With rev-vdW-DF2 on r2SCAN+rVV10 geometries, we obtain for the reaction Si-O + HF → Si-F + H-O of one molecule with one Si-O bond in Y₂Si₂O₇ in the amorphous state (one site chosen for a low-lying TS, bond length 1.57 Å, attacked Si neighbors: 4 O, leaving O neighbors: 1 Si + 2 Y, angles to the bond: 125°, 140°) (remark: barely checked against measurements; a learned potential made the glass; other bonds change too; probably about 0.2 eV too low, to judge by coupled cluster on molecules; the search is unsure in glasses with a metal; the highest of 2 saddles; includes the molecule's move from another atom, where it may react more easily; the attacked bond doesn't fully break) an activation energy E_a from the lowest-energy pre-reaction state at the bond of 0.26 eV. With r2SCAN ΔSCF on r2SCAN+rVV10 geometries, we obtain for an F atom (bonded to Si; accepting an H bond from O) of intact adsorbed SiF4 on hydroxylated m-ZrO₂(1̄11) slab with 4.5 bridge-bonded OH per nm² of surface (adsorbed at an areal density of 0.75/nm²) (remark: not checked against measurements; a bond of the surface opens) a F 1s binding energy minus that of F bonded to Si in gaseous SiF₄ of -4.51 eV, a F 1s CLS in the initial-state approximation, relative to F bonded to Si in isolated SiF₄ molecules of -2.55 eV and a final-state relaxation contribution to the F 1s chemical shift from fluorine bonded to silicon in the free SiF₄ molecule of -1.96 eV.